DFT results

When a surface Si atom (bonded to 3 O, and to C of the adsorbate; 1.9 Å below the adsorbate-free surface's top heavy atom) beside reacted 3-hexyne (turned into C7H13 (with CH3 from the slab, on Si)) on non-crystalline SiO₂ carrying 4.1 Si-CH₃ terminations per nm² of surface (adsorbed at a surface density of 0.69 × 10¹⁴ per cm²) is calculated with r2SCAN+rVV10 (remark: one small patch, and a learned potential made the glass; other products may be lower), the length of the shortest silicon–oxygen bond is 1.62 angstrom, the max. Si-O bond distance is 1.66 angstrom and the d(Si–C_ads) is 1.84 angstrom.